First-principles data

Q: What does HSE06+D3(BJ) give for C₄H₆N₆S₃ in C2/c, #15?
A: The calculated electronic band gap is 2.73 eV.

Q: What does PET-OMat-S+D3(BJ) (machine-learned potential) give for BiInS₃ in R3m, #160?
A: The c44 is 13.33 GPa and the VRH Poisson's ratio is 0.319.